Calculated properties

According to ωB97X-D3(BJ), gaseous Nb(NtBu)F2⁻ (singlet, anion of: (tert-butylimido)difluoroniobium) has a ZPE of 3.527 eV.